First-principles data

AuRhGeS₄ (Imma) was studied in HSE06 hybrid DFT, where its V/N equals 18.4 Å³ per atom.

RhNiAl₂ (Pmma) was studied in r2SCAN meta-GGA, where its V/N equals 12.5 Å³ per atom.

Within PET-OMat-S (machine-learned potential), Ta5W4Ni (P4/mmm) is found to have a V/N of 16.6 Å³ per atom.

Within r2SCAN+rVV10, Fe3CoNi12 (P4/mmm) is found to have a V/N of 10.7 Å³ per atom.